Ce1 Os4 P12 (Im-3) by PBE+D3 -> calculated energy band gap 0.24 eV; vs measured: optical gap = 0.3 eV (filled skutterudite, optical)
H3 O6 Rb1 Se2 (P2_12_12_1), on the r2SCAN structure by G0W0@PBE -> calculated energy band gap 6.86 eV; vs measured: optical gap = 4.84 eV (single crystal, 293 K, optical absorption edge)
tetragonal BaTiO3 (P4mm) by AM05 -> calculated energy band gap 1.84 eV; vs measured: band gap = 3.3 eV (perovskite, approximate)
gamma-WO3, on the r2SCAN structure by QSGW -> calculated energy band gap 4.12 eV; vs measured: band gap = 2.8 eV (n-type)